Simulation summary

crystal, symmetry, functional, result
SrCaGe, "Pnma, #62", r2SCAN+rVV10, density ρ 3.68 g cm⁻³; formation energy ΔE_cp relative to the most competing phases -32 meV atom⁻¹; cohesive energy of the solid 3.48 eV/atom
BaInSn, "P3m1, #156", r²SCAN, average volume per atom 36 Å^3/atom
Ti3NbAs2, "Immm, #71", r²SCAN, average volume per atom 16 Å^3/atom
BaAl2Te4, "P4/nbm, #125", r2SCAN+rVV10, pressure derivative of the average refractive index (dn/dP) 47.78 10⁻³ per GPa; largest stress-optical coefficient 30.3 per TPa; max. AOFM for longitudinal acoustic waves 77.96 10⁻¹⁵ s³/kg; Brillouin figure (n⁷p²/ρv)_max 1611.8 10⁻⁹ m² s/kg